With HSE06@PBE, we obtain for smithsonite (ZnCO3) (R-3c) a calculated min. direct gap of 6.581 eV.
With PBE, we obtain for AlOs$_2$Ta (Fm$\bar{3}$m) an average DOS within approximately ±0.2 eV of the Fermi level of 0.050 states/eV per atom.
With LDA+U, we obtain for CdIn$_2$O$_6$Sn (P$\bar{6}$m2) an average DOS within approximately ±0.2 eV of the Fermi level of 0.096 states/eV per atom.
Calculations on CuAu-ordered AsGa$_2$Sb ((001)-plane biaxial strain: +1.2%) with PBEsol yield an elastic strain energy of 1.974 meV/atom and a ⟨σ$_∥$⟩ (tension positive) of 1.043 GPa.
Calculations on La2TiBiO6 (P4/mmm) with PBE+U yield a calculated band gap of 0.00 eV.
Calculations on Al$_7$InN$_8$ (P4/mmm) with PBEsol yield an orientationally averaged effective hole mass (harmonic average) of 0.435 m0.
Calculations on WRu3O8 (C2/m) with PBEsol yield a d$_{min}$(O–first shell) of 1.927 Å and a largest O–ligand distance in the first coordination shell of 2.025 Å.
With PBEsol, we obtain for GeO$_8$SiZr$_2$ (I$\bar{4}$) an atomic volume of 10.1 Å^3/atom.
Calculations on CrMo$_2$N$_3$ (Cmc2$_1$) ((001)-plane biaxial strain: +1.2%) with LDA yield an average DOS within approximately ±0.4 eV of the Fermi level of 0.635 states/eV per atom.
With PBEsol, we obtain for AlCdInO$_4$ (R3m) (fixed InAlZnO$_4$ cell) an average nearest-neighbor distance of 1.924 Å and an average of the 4 shortest interatomic distances from the Cd site of 2.084 Å.
Calculations on FeAsCl (Pmn21) (at 2.5 GPa) with r2SCAN0 yield a calculated band gap of 2.34 eV.
With PBE, we obtain for AsGaInN (Pmm2) a volumetric mass density of 5.842 g/cm3, an average nearest-neighbor distance of 2.207 Å, an a of 3.581 Å, a unit cell dimension b of 3.902 Å, a lattice parameter c of 5.563 Å and an average of the 4 shortest interatomic distances from the N site of 2.160 Å.